Computed values

| compound | symmetry | theory | result |
|---|---|---|---|
| BaCuO2 | Cmcm | r²SCAN+D3(BJ) | volume 16.0 Å³/atom |
| CdInGaSiO6 | R3 | HSE06 | E_f -1.89 eV per atom |